According to r2SCAN+rVV10, defect chalcopyrite Ga₂ZnSe₄ has a net spin moment of 0.00 μB per atom.
According to r2SCAN+rVV10, TiOF (P2₁/c) (remark: the magnetic order is undecided) has a max. atomic moment of 0.68 μ_B, a μ0M of 0.34 T, a magnitude of the spin polarization at the Fermi level of 100 % and a lowest energy among non-FM spin configurations, referenced to FM of 2 meV per magnetic atom.